First-principles data

compound & space group & case & functional & E$_{form}$ [eV/atom] & experimental value \\
\hline
Sr$_{24}$Ca$_7$MnO$_{32}$ & No. 160 & - & r2SCAN & -2.95 & - \\
MnCo$_4$Ge$_6$ & No. 164 & - & r2SCAN & 0.10 & - \\
9R-barium ruthenium trioxide & - & - & r2SCAN & -2.04 & - \\
Pb$_{15}$CuS$_{48}$ & No. 8 & - & r²SCAN+rVV10 & -0.23 & - \\
La2Ru2Sn & C2/c & - & r2SCAN & -0.48 & - \\
Y$_3$Au$_4$Si$_4$ & No. 71 & - & r2SCAN & -0.79 & - \\
monoclinic Nb$_6$C$_5$ & No. 12 & - & PBEsol & -0.69 & - \\
Ho$_3$TaO$_7$ & No. 20 & - & r2SCAN & -3.75 & - \\
Si2TeS & Pmc21 & - & r²SCAN+D4 & 0.11 & - \\
Y$_{17}$Bi$_6$GaO$_{36}$ & No. 1 & - & r²SCANh & -3.06 & - \\
KNaS2 & P63/mmc & - & r²SCAN+rVV10 & -1.06 & - \\
KCuTe$_2$ & No. 129 & - & r2SCAN & -0.58 & - \\
OsSi & Pm-3m & - & r2SCAN & -0.35 & OsSi (P213): formation enthalpy = -65.2 kJ/mol (298 K) \\
La$_5$Si$_4$ & No. 92 & - & r2SCAN & -0.77 & - \\
Pr$_2$Zr$_3$O$_8$Br$_2$ & No. 60 & - & r2SCAN & -3.40 & - \\
Al$_2$VO$_5$ & No. 63 & - & r2SCAN & -3.01 & - \\
NaYMgWO$_6$ & No. 7 & - & r2SCAN & -2.89 & - \\
GdICl$_2$ & No. 12 & - & r²SCAN+rVV10 & -2.28 & - \\
cubic NdCu4Ag & F-43m & - & r2SCAN & -0.18 & - \\
In$_{16}$As$_{15}$N & No. 217 & - & r²SCAN+rVV10 & -0.32 & - \\
Pt$_{15}$SiB$_{16}$ & No. 8 & - & r2SCAN & -0.15 & - \\
Sr2CaTi3O9 & P4/mmm & - & r²SCAN+rVV10 & -3.51 & - \\
SrCa$_7$In$_{16}$O$_{32}$ & No. 215 & - & r²SCANh & -2.24 & - \\
rock-salt GaN & Fm-3m & no spin & r2SCAN & -0.18 & GaN (P63mc): formation enthalpy = -37.7 kcal/mol (N2 equilibrium pressure) \\
V4BC2 & Cmcm & - & r2SCAN & -0.65 & - \\
Sr3CaS4 & Cmmm & - & r2SCAN & -2.45 & - \\
SrTbF$_5$ & No. 14 & - & r2SCAN & -4.40 & - \\
RuTaO$_4$ & No. 109 & - & r²SCANh & -2.26 & - \\
SmErO3 & Pnma & - & r²SCAN+rVV10 & -3.86 & - \\
monoclinic hafnium dioxide & - & - & r²SCAN+rVV10 & -3.86 & formation enthalpy = -1113 kJ/mol (monoclinic, 298 K) \\
V4Pt2CN & P-3m1 & - & r2SCAN & -0.79 & - \\
Ba3Al2O6 & I4/mmm & - & r²SCAN+rVV10 & -3.08 & Ba3Al2O6 (Pa-3): formation enthalpy = -3522.5 kJ/mol (298 K) \\